{"compound": "SrBaSb", "space_group": "P4/nmm", "method": "PBEsol", "remark": "without LO-TO splitting", "maximum zone-center phonon frequency (no LO-TO splitting) [1/cm]": 134}
{"compound": "WRu", "space_group": "Pmma", "method": "r2SCAN", "mean atomic volume [Å3/atom]": 14.7}